Calculated properties

Within r2SCAN, AgScS2 [I-42d] is found to have a volume per atom of 24.2 A^3/atom.
Within PBEsol, CuAu-type CuInSe2 is found to have a computed band gap Eg of 0.00 eV. Measurements on CuInSe2 (phase not stated) find a band gap of 1.04 eV (bulk material).
Within WC, CrB-type VB is found to have a DOS within ~0.4 eV of EF of 0.326 states/eV per atom.
Within PET-MAD-S 1.6 (machine-learned potential), Cd1 Hg2 S4 Zn1 [Pm] (m/n superlattice, m = 2, n = 2) is found to have a G_VRH of 17.57 GPa, an E_VRH of 47.99 GPa, a Voigt-Reuss-Hill Poisson ratio ν_VRH of 0.366, a longitudinal wave velocity of the polycrystalline aggregate of 3.696 km s⁻¹, a polycrystalline transverse sound velocity of 1.700 km s⁻¹ and a Debye temperature derived from elastic moduli of 197.3 K.